Relaxed structures from a DFT study of CH on S's site in free-standing monolayer 1T-ZrS2

They can include metastable forms and reference structures, such as a clean host or a free molecule. Learned potentials proposed many of the starting structures, and made any amorphous part.

A slab (CHS71Zr36, charge +2, net moment 1 μB), relaxed in r2SCAN+rVV10:
109
Lattice="22.0701 0 0 -11.035 19.1132 0 0 0 19" pbc="T T F"
S 1.969 0.899 7.885
S 5.597 1.059 8.042
S 3.652 4.223 7.993
S -0.104 4.357 7.994
S 18.182 4.393 8.034
S 11.066 16.819 8.042
S 9.231 1.078 8.137
S 7.341 4.246 8.141
S -1.904 7.482 8.126
S 1.838 7.457 8.1
S 0.011 10.635 8.13
S -5.513 13.753 8.137
S -1.815 13.8 8.128
S 1.874 13.815 8.149
S -7.314 16.88 8.062
S -3.631 16.974 8.098
S 0.04 17.003 8.137
S 12.899 1.097 8.169
S 16.644 1.081 8.238
S 11.02 4.265 8.197
S 14.673 4.282 8.217
S 5.489 7.413 8.156
S 9.175 7.429 8.206
S 12.837 7.44 8.235
S 16.466 7.48 8.182
S -3.711 10.622 8.158
S 3.694 10.627 8.159
S 7.355 10.612 8.201
S 11.017 10.598 8.227
S 14.678 10.595 8.197
S 12.875 13.712 8.152
S 5.555 13.818 8.176
S 9.207 13.795 8.212
S 3.727 17.016 8.158
S 7.413 17.094 8.241
S 20.534 1.26 8.401
Zr 1.808 3.094 9.216
Zr 19.972 3.567 9.383
Zr -10.736 18.82 9.41
Zr -7.233 19.058 9.392
Zr 5.501 3.159 9.528
Zr 0.004 6.448 9.502
Zr -9.097 15.779 9.545
Zr -5.453 15.895 9.52
Zr -3.631 19.094 9.54
Zr 11.045 -0.001 9.587
Zr 14.7 0.018 9.573
Zr 9.175 3.184 9.607
Zr 12.827 3.206 9.649
Zr 3.639 6.345 9.559
Zr 7.319 6.355 9.607
Zr 18.284 6.552 9.604
Zr 5.506 9.542 9.615
Zr -1.83 9.609 9.552
Zr 1.846 9.579 9.577
Zr 16.514 9.61 9.642
Zr -7.334 12.702 9.625
Zr 3.69 12.745 9.606
Zr 7.363 12.725 9.646
Zr -3.649 12.751 9.574
Zr 0.023 12.761 9.577
Zr -1.8 15.923 9.557
Zr 1.865 15.935 9.584
Zr 5.539 15.917 9.583
C -0.432 1.854 9.709
Zr 16.451 3.22 9.671
Zr 10.991 6.374 9.667
Zr 14.65 6.398 9.692
Zr 9.169 9.538 9.661
Zr 12.838 9.551 9.689
Zr 11.023 12.707 9.667
Zr 9.215 15.9 9.66
Zr 7.314 19.108 9.797
H -0.946 2.04 10.679
S 3.517 2.09 10.816
S 1.749 5.113 10.835
S -5.503 18.041 10.941
S 7.292 2.102 10.991
S 18.458 2.272 10.998
S 5.437 5.245 10.99
S -1.864 5.376 10.985
S 3.638 8.434 11.012
S -0.007 8.494 10.994
S -1.817 11.696 11.019
S 1.847 11.682 11.028
S -7.3 14.862 11.023
S -3.647 14.874 11.003
S 0.026 14.878 11.016
S 3.71 14.89 11.032
S 11.097 14.872 11.048
S -9.067 18.005 10.957
S -1.827 18.047 11.007
S 1.869 18.063 11.025
S 9.384 18.116 10.968
S 11.004 2.111 11.053
S 14.696 2.121 11.076
S 9.138 5.285 11.066
S 12.836 5.306 11.11
S 16.547 5.358 11.072
S 7.31 8.462 11.067
S 10.999 8.486 11.115
S 14.707 8.52 11.11
S -3.67 8.553 11.064
S -5.49 11.706 11.068
S 5.505 11.666 11.057
S 9.183 11.674 11.099
S 12.888 11.689 11.095
S 7.372 14.885 11.064
S 5.526 18.069 11.105

A slab (CHS71Zr36, charge +2, net moment 1 μB), relaxed in r2SCAN+rVV10:
109
Lattice="22.0701 0 0 -11.035 19.1132 0 0 0 19" pbc="T T F"
S 20.104 0.897 7.89
S 16.479 1.057 8.046
S 18.423 4.22 7.996
S 0.106 4.357 7.994
S 3.891 4.391 8.03
S 11.007 16.821 8.044
S 12.844 1.076 8.136
S 14.735 4.244 8.141
S -1.835 7.456 8.099
S 1.906 7.481 8.123
S -0.008 10.634 8.127
S -1.87 13.814 8.145
S 1.819 13.8 8.124
S 5.517 13.754 8.135
S 7.318 16.881 8.065
S -0.036 17.002 8.134
S 3.636 16.974 8.098
S 5.43 1.079 8.234
S 9.175 1.096 8.165
S 7.401 4.28 8.211
S 11.054 4.263 8.194
S 9.237 7.439 8.229
S 12.9 7.428 8.202
S 16.585 7.412 8.155
S 5.607 7.479 8.175
S -3.69 10.625 8.157
S 3.714 10.621 8.153
S 7.396 10.596 8.192
S 11.057 10.598 8.223
S 14.719 10.611 8.198
S 9.199 13.713 8.15
S -5.552 13.817 8.173
S 12.867 13.795 8.21
S -3.723 17.014 8.154
S -7.41 17.093 8.239
S 1.535 1.259 8.401
Zr 20.269 3.09 9.22
Zr 2.102 3.567 9.381
Zr 10.741 18.818 9.417
Zr 7.238 19.057 9.398
Zr 16.575 3.159 9.529
Zr 0.001 6.447 9.502
Zr 1.834 9.609 9.548
Zr 9.099 15.777 9.546
Zr 5.455 15.894 9.521
Zr 3.635 19.094 9.543
Zr 7.374 0.017 9.568
Zr 11.029 -0.001 9.585
Zr 9.247 3.206 9.644
Zr 12.9 3.183 9.606
Zr -3.634 6.343 9.558
Zr 14.757 6.353 9.606
Zr 3.79 6.551 9.598
Zr -5.502 9.54 9.612
Zr -1.842 9.577 9.575
Zr 5.559 9.61 9.636
Zr -3.686 12.744 9.602
Zr 7.337 12.701 9.62
Zr 14.711 12.723 9.643
Zr -0.02 12.76 9.572
Zr 3.652 12.751 9.569
Zr -5.536 15.916 9.58
Zr -1.862 15.935 9.581
Zr 1.804 15.922 9.554
C 0.435 1.854 9.71
Zr 5.623 3.219 9.667
Zr 7.424 6.396 9.685
Zr 11.084 6.373 9.661
Zr 9.237 9.549 9.683
Zr 12.905 9.536 9.656
Zr 11.051 12.705 9.665
Zr 12.859 15.898 9.659
Zr -7.31 19.107 9.794
H 0.95 2.041 10.677
S 18.557 2.09 10.82
S -1.745 5.115 10.837
S 5.505 18.039 10.944
S 14.78 2.102 10.992
S 3.616 2.271 10.995
S 16.636 5.246 10.991
S 1.869 5.376 10.983
S -3.634 8.434 11.011
S 0.011 8.494 10.992
S -1.844 11.682 11.024
S 1.821 11.695 11.014
S -3.706 14.889 11.028
S -0.023 14.876 11.013
S 3.649 14.872 11.001
S 7.304 14.858 11.023
S 10.978 14.869 11.047
S 1.829 18.045 11.006
S 9.07 18.002 10.962
S -9.378 18.115 10.968
S -1.866 18.062 11.022
S 7.377 2.121 11.072
S 11.069 2.11 11.05
S 9.237 5.306 11.104
S 12.934 5.285 11.063
S 5.527 5.358 11.067
S 7.367 8.519 11.103
S 11.073 8.485 11.11
S 14.762 8.462 11.064
S 3.675 8.552 11.059
S -5.502 11.666 11.054
S 5.493 11.704 11.063
S 9.186 11.687 11.09
S 12.891 11.672 11.096
S -7.368 14.884 11.062
S -5.522 18.069 11.102

A slab (CHS71Zr36, net moment 1 μB), relaxed in r2SCAN+rVV10:
109
Lattice="22.0701 0 0 -11.035 19.1132 0 0 0 19" pbc="T T F"
S 20.189 1.028 7.724
S 0.009 4.302 7.724
S 1.868 1.045 7.771
S 18.405 4.241 7.839
S 3.698 4.276 7.815
S 1.855 7.458 7.845
S 7.342 16.964 7.842
S 11.022 16.954 7.81
S 5.519 1.068 7.865
S 9.194 1.068 7.892
S 12.87 1.066 7.891
S 16.531 1.067 7.852
S 11.038 4.248 7.901
S 14.723 4.248 7.889
S 7.359 4.253 7.883
S 5.533 7.444 7.882
S 9.203 7.432 7.902
S 12.881 7.428 7.906
S 16.556 7.425 7.89
S -1.854 7.451 7.853
S -3.684 10.62 7.892
S -0.003 10.626 7.885
S 3.684 10.624 7.89
S 7.36 10.615 7.899
S 11.039 10.61 7.9
S 14.714 10.614 7.901
S -5.523 13.802 7.892
S -1.845 13.807 7.894
S 1.837 13.805 7.893
S 5.515 13.795 7.888
S 9.193 13.783 7.878
S 12.872 13.797 7.88
S -7.359 16.985 7.863
S -3.683 16.992 7.888
S -0.005 16.993 7.893
S 3.67 16.988 7.883
Zr -0.023 0.048 9.186
Zr 18.394 -0.001 9.242
Zr -1.718 3.116 9.215
Zr 1.783 3.183 9.19
Zr 0.003 6.37 9.243
Zr 3.669 0.004 9.288
Zr 7.351 0.006 9.322
Zr 11.034 0.003 9.333
Zr 14.717 0.001 9.323
Zr 5.501 3.194 9.297
Zr 9.194 3.189 9.337
Zr 12.887 3.184 9.336
Zr 16.59 3.179 9.303
Zr -3.651 6.34 9.304
Zr 3.669 6.365 9.287
Zr 7.353 6.374 9.331
Zr 11.04 6.37 9.345
Zr 14.729 6.363 9.339
Zr -5.509 9.545 9.336
Zr -1.839 9.554 9.325
Zr 1.84 9.558 9.319
Zr 5.516 9.556 9.336
Zr 9.196 9.556 9.341
Zr 12.878 9.553 9.344
Zr -3.682 12.741 9.335
Zr -0.002 12.743 9.33
Zr 3.678 12.742 9.336
Zr 7.357 12.745 9.333
Zr 11.03 12.743 9.327
Zr 14.71 12.741 9.337
Zr -5.527 15.93 9.322
Zr -1.844 15.93 9.332
Zr 1.837 15.929 9.329
Zr 5.517 15.926 9.316
Zr 9.198 15.94 9.282
Zr 12.857 15.936 9.292
C 0.013 2.114 10.195
S 3.602 2.146 10.693
S 18.475 2.116 10.686
S -1.792 5.243 10.687
S 1.815 5.273 10.689
S 5.496 5.305 10.748
S 0.003 8.466 10.735
S 11.028 14.886 10.744
S -9.253 18.104 10.692
S -5.544 18.066 10.748
S 5.544 18.063 10.732
S 9.215 18.088 10.686
S 7.33 2.132 10.756
S 11.036 2.126 10.773
S 14.74 2.124 10.757
S 9.191 5.308 10.777
S 12.886 5.304 10.779
S 16.584 5.291 10.758
S -3.666 8.472 10.758
S 3.67 8.48 10.754
S 7.354 8.491 10.778
S 11.038 8.493 10.784
S 14.724 8.488 10.779
S -5.52 11.679 10.773
S -1.841 11.676 10.769
S 1.835 11.676 10.768
S 5.517 11.681 10.775
S 9.198 11.685 10.776
S 12.872 11.685 10.775
S -7.379 14.884 10.755
S -3.69 14.872 10.768
S -0.005 14.869 10.77
S 3.681 14.872 10.767
S 7.366 14.881 10.75
S -1.85 18.059 10.768
S 1.842 18.056 10.768
H 0.201 2.017 11.276

A slab (CHS71Zr36, net moment 1 μB), relaxed in r2SCAN+rVV10:
109
Lattice="22.0701 0 0 -11.035 19.1132 0 0 0 19" pbc="T T F"
S 1.887 1.034 7.72
S 20.184 1.035 7.721
S 5.544 1.059 7.836
S 16.526 1.059 7.837
S 0 4.281 7.75
S 3.714 4.251 7.8
S 18.356 4.25 7.802
S 1.847 7.433 7.85
S 11.035 17.004 7.845
S 9.204 1.062 7.881
S 12.867 1.062 7.881
S 7.375 4.254 7.869
S 11.035 4.251 7.889
S 14.696 4.254 7.87
S -1.847 7.433 7.851
S 5.525 7.433 7.871
S 9.2 7.44 7.892
S 12.871 7.44 7.893
S 16.546 7.432 7.873
S -3.684 10.614 7.883
S 0 10.614 7.877
S 3.684 10.615 7.883
S 7.36 10.621 7.895
S 11.035 10.627 7.902
S 14.71 10.621 7.895
S -5.52 13.798 7.887
S -1.84 13.797 7.886
S 1.84 13.797 7.886
S 5.52 13.798 7.887
S 9.203 13.813 7.89
S 12.867 13.813 7.89
S -7.353 16.966 7.853
S -3.674 16.982 7.878
S 0 16.986 7.886
S 3.675 16.982 7.879
S 7.352 16.966 7.853
Zr 3.677 0.003 9.24
Zr 18.393 0.003 9.24
Zr 0 0.137 9.219
Zr -1.801 3.14 9.177
Zr 1.802 3.14 9.176
Zr 7.358 0 9.311
Zr 11.035 -0.001 9.328
Zr 14.713 0 9.312
Zr 5.504 3.18 9.272
Zr 9.193 3.183 9.325
Zr 12.878 3.183 9.325
Zr 16.567 3.18 9.274
Zr 0 6.36 9.267
Zr 3.678 6.35 9.281
Zr 7.357 6.364 9.319
Zr 11.035 6.37 9.331
Zr 14.714 6.364 9.32
Zr 18.392 6.351 9.283
Zr -1.841 9.547 9.312
Zr 1.842 9.547 9.312
Zr 5.52 9.553 9.329
Zr 9.197 9.56 9.338
Zr 12.873 9.559 9.339
Zr 16.551 9.553 9.329
Zr -3.681 12.739 9.326
Zr 0 12.736 9.323
Zr 3.681 12.739 9.326
Zr -7.362 12.753 9.332
Zr 7.363 12.753 9.332
Zr 11.035 12.757 9.34
Zr -5.519 15.93 9.32
Zr -1.84 15.925 9.323
Zr 1.84 15.925 9.323
Zr 5.52 15.93 9.32
Zr -9.207 15.962 9.31
Zr 9.208 15.963 9.31
C 0 2.142 10.188
S 3.635 2.125 10.678
S 7.338 2.125 10.742
S 14.732 2.124 10.743
S 18.436 2.125 10.679
S -1.816 5.231 10.68
S 1.818 5.232 10.679
S 5.501 5.292 10.734
S 16.569 5.292 10.736
S -3.671 8.464 10.745
S 0 8.461 10.734
S 3.672 8.464 10.745
S -9.229 18.126 10.689
S -5.54 18.068 10.729
S 5.54 18.068 10.73
S 9.229 18.126 10.689
S 11.035 2.122 10.765
S 9.191 5.307 10.767
S 12.879 5.307 10.767
S 7.352 8.488 10.767
S 11.035 8.495 10.777
S 14.718 8.488 10.768
S -5.518 11.677 10.767
S -1.839 11.665 10.759
S 1.839 11.665 10.759
S 5.518 11.677 10.767
S 9.195 11.689 10.776
S 12.875 11.69 10.776
S -7.367 14.885 10.757
S -3.682 14.865 10.762
S 0 14.859 10.763
S 3.682 14.864 10.763
S 7.367 14.885 10.758
S 11.035 14.9 10.761
S -1.845 18.05 10.76
S 1.845 18.05 10.761
H 0 2.288 11.28

A slab (CHS71Zr36, net moment 1 μB), relaxed in r2SCAN+rVV10:
109
Lattice="22.0701 0 0 -11.035 19.1132 0 0 0 19" pbc="T T F"
S 1.931 0.888 7.928
S -0.105 4.413 7.931
S 5.559 1.033 8.038
S 3.591 4.196 7.976
S 18.287 4.33 8.037
S 1.835 7.482 8.038
S 11.057 16.858 8.033
S 9.219 1.06 8.101
S 12.911 1.074 8.126
S 7.326 4.225 8.073
S 11.023 4.24 8.114
S 14.704 4.259 8.142
S 5.483 7.415 8.072
S 9.171 7.417 8.104
S 12.847 7.427 8.127
S -1.895 7.503 8.063
S 16.487 7.466 8.095
S -3.698 10.639 8.092
S 3.688 10.638 8.099
S 7.345 10.61 8.11
S 11.018 10.595 8.124
S 14.689 10.603 8.096
S 0.011 10.651 8.08
S 12.871 13.73 8.092
S -5.509 13.776 8.092
S -1.817 13.816 8.092
S 1.872 13.829 8.107
S 5.546 13.829 8.122
S 9.202 13.788 8.136
S -7.322 16.905 8.061
S -3.643 16.983 8.081
S 0.038 17.006 8.109
S 3.731 17.021 8.123
S 16.672 1.065 8.203
S 7.419 17.092 8.199
S 20.527 1.232 8.442
Zr 1.63 3.063 9.274
Zr 0.008 6.455 9.444
Zr -7.28 19.077 9.441
Zr 5.439 3.166 9.459
Zr 9.166 3.181 9.546
Zr -1.959 3.534 9.492
Zr 3.623 6.312 9.46
Zr 7.313 6.345 9.51
Zr -3.756 6.514 9.52
Zr 5.5 9.533 9.543
Zr -1.838 9.609 9.51
Zr 1.849 9.583 9.535
Zr -3.657 12.754 9.534
Zr 0.021 12.767 9.534
Zr -9.112 15.788 9.516
Zr -5.472 15.903 9.511
Zr -1.807 15.932 9.535
Zr -10.794 18.835 9.492
Zr -3.65 19.107 9.537
Zr 11.053 0.009 9.555
Zr 14.735 0.029 9.56
Zr 12.858 3.202 9.572
Zr 16.528 3.224 9.608
Zr 11.002 6.364 9.559
Zr 14.674 6.386 9.586
Zr 9.174 9.53 9.556
Zr 12.85 9.543 9.576
Zr 16.525 9.596 9.554
Zr 7.363 12.72 9.567
Zr 11.029 12.7 9.582
Zr 14.734 12.699 9.553
Zr 3.695 12.752 9.552
Zr 1.872 15.946 9.554
Zr 5.553 15.93 9.556
Zr 9.217 15.887 9.599
Zr 18.406 0.008 9.767
C -0.409 1.886 9.806
H -0.844 1.628 10.793
S 3.5 2.115 10.82
S 1.745 5.159 10.82
S 7.285 2.129 10.947
S 5.438 5.263 10.917
S 3.648 8.43 10.946
S -0.001 8.516 10.947
S -5.501 18.039 10.948
S 11.013 2.129 10.995
S 14.714 2.141 11.027
S 18.448 2.254 11.026
S 9.143 5.299 10.979
S 12.845 5.315 11.015
S 16.552 5.372 11.006
S -1.84 5.454 10.991
S -3.677 8.549 10.999
S 7.322 8.455 10.977
S 11.008 8.48 11.014
S 14.709 8.512 11.013
S -5.493 11.695 10.998
S -1.82 11.704 10.977
S 1.853 11.692 10.982
S 5.512 11.659 10.991
S 9.187 11.653 11.011
S 12.886 11.668 11.011
S -7.31 14.839 10.997
S 11.089 14.833 11.001
S -3.648 14.87 10.977
S 0.03 14.882 10.99
S 3.714 14.884 10.995
S 7.373 14.856 11.021
S -9.071 17.977 10.99
S 9.335 18.029 11.024
S -1.822 18.056 10.984
S 1.873 18.071 10.997
S 5.542 18.063 11.072

A slab (CHS71Zr36, charge +1), relaxed in r2SCAN+rVV10:
109
Lattice="22.0701 0 0 -11.035 19.1132 0 0 0 19" pbc="T T F"
S 1.931 0.888 7.925
S -0.102 4.411 7.921
S 5.559 1.034 8.031
S 3.591 4.196 7.973
S 18.285 4.331 8.041
S 1.838 7.482 8.029
S 11.056 16.854 8.047
S 9.22 1.06 8.096
S 12.914 1.076 8.124
S 7.326 4.226 8.068
S 11.025 4.242 8.117
S 14.706 4.259 8.145
S 5.485 7.416 8.068
S 9.175 7.421 8.103
S 12.85 7.429 8.131
S -1.898 7.5 8.055
S 16.489 7.468 8.093
S -3.7 10.637 8.086
S 3.69 10.639 8.096
S 7.347 10.612 8.119
S 11.02 10.599 8.132
S 14.688 10.604 8.109
S 0.015 10.652 8.076
S 12.874 13.733 8.098
S -5.512 13.775 8.088
S -1.815 13.817 8.083
S 1.873 13.829 8.104
S 5.551 13.831 8.126
S 9.204 13.791 8.149
S -7.328 16.904 8.06
S -3.642 16.984 8.077
S 0.039 17.005 8.104
S 3.733 17.02 8.131
S 16.676 1.061 8.21
S 7.42 17.095 8.212
S 20.533 1.234 8.446
Zr 1.63 3.065 9.269
Zr 0.012 6.453 9.428
Zr -7.28 19.082 9.433
Zr 11.049 0.008 9.55
Zr 5.436 3.167 9.452
Zr 9.162 3.18 9.54
Zr -1.955 3.534 9.484
Zr 3.624 6.309 9.452
Zr 7.31 6.343 9.504
Zr -3.754 6.51 9.512
Zr 5.497 9.53 9.541
Zr -1.83 9.608 9.496
Zr 1.851 9.58 9.529
Zr -3.653 12.757 9.519
Zr 0.022 12.766 9.526
Zr -9.114 15.792 9.519
Zr -5.468 15.909 9.499
Zr -1.807 15.934 9.527
Zr -10.791 18.841 9.49
Zr -3.651 19.11 9.53
Zr 14.73 0.027 9.558
Zr 12.854 3.199 9.571
Zr 16.527 3.22 9.607
Zr 10.998 6.361 9.556
Zr 14.672 6.382 9.589
Zr 9.169 9.528 9.557
Zr 12.846 9.54 9.581
Zr -5.54 9.595 9.551
Zr -7.334 12.702 9.553
Zr 3.693 12.749 9.551
Zr 7.36 12.718 9.574
Zr 11.024 12.7 9.592
Zr 1.87 15.945 9.552
Zr 5.55 15.928 9.559
Zr 9.215 15.891 9.612
Zr 18.401 0.006 9.786
C -0.406 1.89 9.807
H -0.837 1.644 10.798
S 3.502 2.118 10.813
S 1.745 5.159 10.811
S 7.284 2.128 10.936
S 5.437 5.262 10.91
S 3.646 8.428 10.935
S -0.003 8.515 10.934
S -5.5 18.037 10.937
S 11.011 2.128 10.989
S 14.711 2.14 11.017
S 18.449 2.258 11.02
S 9.142 5.297 10.973
S 12.844 5.314 11.014
S 16.555 5.37 11.001
S -1.838 5.452 10.983
S -3.675 8.548 10.979
S 7.32 8.453 10.974
S 11.006 8.477 11.007
S 14.71 8.512 11.008
S -5.494 11.692 10.993
S -1.822 11.702 10.964
S 1.85 11.691 10.976
S 5.509 11.656 10.99
S 9.185 11.65 11.016
S 12.889 11.666 11.01
S -7.307 14.84 10.983
S 11.089 14.835 11.006
S -3.649 14.868 10.965
S 0.026 14.879 10.977
S 3.71 14.883 10.993
S 7.37 14.854 11.019
S -9.07 17.981 10.989
S 9.339 18.033 11.026
S -1.823 18.055 10.976
S 1.871 18.069 10.992
S 5.535 18.061 11.079

A slab (CHS71Zr36, charge +2, net moment 1 μB), relaxed in HSE06:
109
Lattice="22.0655 0 0 -11.0328 19.1093 0 0 0 19" pbc="T T F"
S 1.97 0.896 7.903
S 3.668 4.223 7.991
S -0.091 4.337 7.982
S 18.158 4.4 7.996
S 5.596 1.06 8.053
S 9.228 1.079 8.138
S 7.339 4.246 8.146
S -1.901 7.479 8.101
S 1.847 7.453 8.088
S -3.712 10.622 8.141
S 0.015 10.634 8.114
S -5.514 13.755 8.133
S -1.814 13.8 8.119
S 1.875 13.812 8.142
S 11.066 16.831 8.054
S -7.311 16.884 8.069
S -3.632 16.972 8.099
S 0.038 16.999 8.134
S 12.891 1.097 8.162
S 16.634 1.073 8.227
S 11.014 4.266 8.194
S 14.659 4.283 8.201
S 5.491 7.411 8.155
S 9.172 7.43 8.204
S 12.829 7.443 8.226
S 16.455 7.484 8.161
S 3.695 10.625 8.152
S 7.355 10.613 8.198
S 11.013 10.601 8.225
S 14.671 10.599 8.188
S 12.871 13.714 8.151
S 5.554 13.815 8.173
S 9.205 13.797 8.213
S 3.725 17.009 8.152
S 7.408 17.092 8.24
S 20.533 1.255 8.38
Zr 1.84 3.103 9.199
Zr 19.951 3.571 9.322
Zr -10.732 18.822 9.434
Zr -7.227 19.055 9.402
Zr 5.512 3.159 9.536
Zr 0.003 6.441 9.47
Zr -1.83 9.605 9.522
Zr -9.096 15.776 9.539
Zr -5.451 15.891 9.516
Zr -1.8 15.918 9.547
Zr -3.628 19.088 9.536
Zr 11.041 -0.001 9.578
Zr 14.69 0.017 9.555
Zr 9.176 3.186 9.602
Zr 12.822 3.208 9.635
Zr 16.44 3.22 9.64
Zr 3.64 6.351 9.555
Zr 7.318 6.357 9.603
Zr 18.274 6.554 9.568
Zr 5.507 9.543 9.601
Zr 1.844 9.575 9.556
Zr 16.509 9.611 9.619
Zr -7.333 12.701 9.614
Zr -3.648 12.748 9.554
Zr 3.688 12.741 9.594
Zr 7.362 12.726 9.638
Zr 0.023 12.758 9.559
Zr 1.864 15.931 9.571
Zr 5.537 15.91 9.574
C -0.458 1.838 9.688
Zr 10.988 6.376 9.656
Zr 14.645 6.398 9.669
Zr 9.168 9.539 9.651
Zr 12.834 9.551 9.675
Zr 11.02 12.708 9.661
Zr 9.215 15.902 9.651
Zr 7.3 19.1 9.788
H -0.966 2.099 10.641
S 3.52 2.098 10.81
S 1.749 5.117 10.811
S -1.871 5.365 10.932
S -5.495 18.035 10.935
S 7.298 2.1 10.984
S 11.004 2.111 11.037
S 14.695 2.124 11.049
S 18.456 2.284 10.952
S 5.438 5.251 10.981
S 16.546 5.358 11.035
S 3.634 8.437 10.993
S -3.669 8.548 11.027
S -0.01 8.485 10.958
S -5.487 11.701 11.043
S -1.817 11.686 10.988
S 1.844 11.675 11.003
S 5.503 11.665 11.038
S -7.299 14.856 11.009
S -3.644 14.865 10.984
S 0.026 14.87 10.996
S 3.707 14.886 11.013
S 7.369 14.884 11.048
S 11.093 14.871 11.036
S -9.057 17.997 10.958
S -1.823 18.04 10.993
S 1.869 18.059 11.006
S 9.372 18.117 10.959
S 9.139 5.287 11.052
S 12.836 5.308 11.087
S 7.309 8.465 11.051
S 10.998 8.487 11.097
S 14.706 8.519 11.083
S 9.18 11.673 11.084
S 12.886 11.687 11.077
S 5.518 18.067 11.088

A slab (CHS71Zr36, net moment 1 μB), relaxed in HSE06:
109
Lattice="22.0655 0 0 -11.0328 19.1093 0 0 0 19" pbc="T T F"
S 1.882 1.021 7.758
S 20.214 1.054 7.839
S -0.013 4.304 7.759
S 18.367 4.282 7.849
S 11.053 16.95 7.85
S 5.54 1.06 7.876
S 9.202 1.065 7.92
S 12.878 1.068 7.923
S 16.558 1.067 7.907
S 3.658 4.236 7.861
S 7.351 4.247 7.909
S 11.032 4.249 7.928
S 14.711 4.255 7.915
S 5.514 7.429 7.911
S 9.191 7.431 7.93
S 12.867 7.434 7.932
S 16.534 7.447 7.913
S -1.855 7.46 7.877
S 1.849 7.453 7.878
S -3.683 10.625 7.922
S 0.006 10.628 7.917
S 3.684 10.622 7.923
S 7.357 10.615 7.931
S 11.032 10.612 7.933
S 14.708 10.615 7.932
S -5.512 13.792 7.922
S -1.833 13.804 7.926
S 1.848 13.807 7.928
S 5.525 13.803 7.926
S 9.201 13.798 7.918
S 12.877 13.781 7.914
S -7.339 16.957 7.877
S -3.664 16.984 7.915
S 0.01 16.99 7.927
S 3.687 16.991 7.923
S 7.365 16.99 7.908
Zr 0.045 0.02 9.218
Zr 1.705 3.108 9.244
Zr -1.799 3.213 9.218
Zr 3.684 0 9.267
Zr 7.357 0.005 9.347
Zr 14.72 0.009 9.348
Zr 18.403 0.009 9.337
Zr 5.47 3.182 9.307
Zr 16.56 3.197 9.326
Zr 3.651 6.331 9.308
Zr -3.671 6.376 9.313
Zr 0.003 6.375 9.269
Zr 7.34 6.361 9.347
Zr -1.835 9.561 9.341
Zr 1.843 9.553 9.35
Zr -9.185 15.927 9.314
Zr -5.509 15.925 9.34
Zr 9.21 15.928 9.329
Zr 11.037 0.006 9.358
Zr 9.178 3.185 9.355
Zr 12.87 3.191 9.358
Zr 11.027 6.368 9.363
Zr 14.713 6.375 9.356
Zr 5.508 9.54 9.358
Zr -5.514 9.558 9.361
Zr 9.19 9.551 9.365
Zr 12.871 9.554 9.367
Zr -7.351 12.741 9.361
Zr -3.673 12.742 9.36
Zr 0.006 12.742 9.356
Zr 3.684 12.74 9.361
Zr 7.36 12.736 9.361
Zr 11.039 12.74 9.358
Zr -1.833 15.928 9.355
Zr 1.847 15.929 9.361
Zr 5.528 15.929 9.35
C -0.02 2.112 10.22
S 3.598 2.116 10.698
S 18.46 2.158 10.721
S 1.793 5.242 10.699
S -1.816 5.285 10.713
S -9.202 18.079 10.713
S 9.26 18.094 10.721
S 7.325 2.129 10.765
S 11.033 2.129 10.787
S 14.735 2.136 10.775
S 5.483 5.289 10.758
S 9.18 5.305 10.788
S 12.876 5.309 10.791
S 16.57 5.309 10.766
S -3.667 8.483 10.773
S 0 8.469 10.752
S 3.667 8.464 10.767
S 7.346 8.482 10.789
S 11.03 8.491 10.799
S 14.715 8.491 10.796
S -5.512 11.681 10.795
S -1.832 11.676 10.787
S 1.844 11.675 10.788
S 5.521 11.675 10.791
S 9.197 11.681 10.794
S 12.873 11.682 10.797
S -7.358 14.877 10.773
S -3.676 14.87 10.786
S 0.008 14.868 10.79
S 3.693 14.871 10.789
S 7.378 14.879 10.777
S 11.045 14.881 10.768
S -5.537 18.06 10.75
S -1.839 18.055 10.785
S 1.853 18.058 10.787
S 5.542 18.063 10.775
H -0.374 1.906 11.242
